Simulation summary

Formula, Space group, System, Theory, Result, lab value
W2SSe2Te, P3m1, P3m1 order with 10% unlike pairs, r²SCAN+D3(BJ), mass density 9.048 g/cm^3; mean distance to the closest neighbouring atom 2.526 angstrom; length of lattice vector a 3.319 angstrom; unit-cell parameter c 26.37 angstrom, -
SrNaIn2, Fm-3m, -1.6% uniaxial strain along [110], GGA-PBE, mass density 4.635 g/cm^3; mean distance to the closest neighbouring atom 3.393 angstrom; minimum first-shell coordination distance d_min of In 3.388 angstrom; largest In–ligand distance in the first coordination shell 3.429 angstrom; average lateral strain 0.592 %, -
Ag2TaNbO6, R3, -, GGA-PBEsol, mass density 8.124 g/cm^3; mean distance to the closest neighbouring atom 2.023 angstrom; length of lattice vector a 5.475 angstrom; unit-cell parameter c 13.83 angstrom; ⟨d⟩ from the Ag site to its 6 NNs 2.563 angstrom, -
La2PdCoSi4, Amm2, -, GGA-PBEsol, mass density 6.282 g/cm^3; mean distance to the closest neighbouring atom 2.520 angstrom; length of lattice vector a 6.515 angstrom; b-axis length 3.927 angstrom; unit-cell parameter c 11.48 angstrom; ⟨d⟩ from the Co site to its 6 NNs 2.338 angstrom, -
WO2, P63/mmc, -, rVV10, mass density 10.17 g/cm^3; mean distance to the closest neighbouring atom 2.066 angstrom; length of lattice vector a 2.859 angstrom; unit-cell parameter c 9.961 angstrom; ⟨d⟩ from the O site to its 3 NNs 2.066 angstrom, WO2 (P21/c): density 10.8 g/cm³
Li2Be2AsSb, P-6m2, -, GGA-PBEsol, mass density 3.718 g/cm^3; mean distance to the closest neighbouring atom 2.487 angstrom; length of lattice vector a 3.944 angstrom; unit-cell parameter c 7.578 angstrom; ⟨d⟩ from the Li site to its 12 NNs 2.963 angstrom, -
Ti2V2Si3Pd, Pmmm, -, r2SCAN meta-GGA, mass density 5.877 g/cm^3; mean distance to the closest neighbouring atom 2.555 angstrom; length of lattice vector a 3.488 angstrom; b-axis length 4.058 angstrom; unit-cell parameter c 7.751 angstrom; ⟨d⟩ from the Pd site to its 12 NNs 2.756 angstrom, -
AgCuPdGe, F-43m, -, GGA-PBEsol, mass density 10.01 g/cm^3; mean distance to the closest neighbouring atom 2.663 angstrom; length of lattice vector a 6.149 angstrom; ⟨d⟩ from the Ge site to its 8 NNs 2.663 angstrom, -